DFT results

## NiTiO2Br2, 2D form
PBEsol results
remark: doubtful
electron affinity χ: 5.8 eV

## HfSnSe4 (space group P-4m2)
PBEsol results
D_calc: 6.980 g/cc
⟨dNN⟩: 2.647 Å
a-axis lattice constant: 4.553 Å
c-axis lattice parameter: 7.037 Å
mean distance between the selenium site and the 2 closest atoms: 2.647 Å